Computed values

| compound | space group | theory | calculated energy band gap [eV] |
|---|---|---|---|
| YAlN2 | I41/amd | HSE06@PBE | 2.30 |